Computed values

CoIrNi2OsPt3Rh2 (space group P4mm)
functional: r2SCAN meta-GGA
ρ_calc: 16.59 g/cm3
atomisation energy per atom: 5.79 eV per atom
DOS at the Fermi level: 0.883 per eV per atom